DFT (r2SCAN) gives Cu3SbTe4 (Pmn21) a density of 6.14 g/cm³, an energy above competing phases of 23 meV/atom, a cohesive energy of 2.99 eV/atom and a states at Fermi level of 0.40 per eV per atom.

DFT (r2SCAN) predicts that Ta₂Zr₂C₃N (No. 139) has a density of 10.43 g/cm³, an energy above competing phases of 38 meV/atom, a cohesive energy of 7.94 eV/atom and a states at Fermi level of 0.22 per eV per atom.

r²SCAN+rVV10 gives GaSbO4 (I41md) a density of 6.62 g/cm³, an energy above competing phases of -106 meV/atom and a cohesive energy of 4.74 eV/atom. Experiment gives GaSbO4 (tetragonal, P42/mnm) a density of 6.54 g/cm³ (powder, experimental density).

DFT (r2SCAN) predicts that Nb₄Pt₂N₃ (No. 164) has a density of 11.76 g/cm³, an energy above competing phases of 222 meV/atom, a cohesive energy of 6.63 eV/atom and a states at Fermi level of 0.66 per eV per atom.